Simulation summary

* amorphous InGaZnO4, O atom (bonded to 1 In, 1 Ga and 2 Zn; 3.55 Å from the defect) at an O vacancy (charge +2; the missing O was bonded to 1 In and 3 Zn; nearest metals Zn at 2.2 Å, In at 2.2 Å, Zn at 2.4 Å, Zn at 2.5 Å and Zn at 3.3 Å): r2SCAN (remark: not checked against measurements; a learned potential made the glass; without the cell's charged background, about 0.2 eV higher per unit of positive charge; with the core hole its sign may differ) O 1s BE shift (initial state only) vs. mean O BE of the defect-free film 0.78 eV, initial-state O 1s core-level binding energy shift relative to the same atom in the defect-free structure 0.24 eV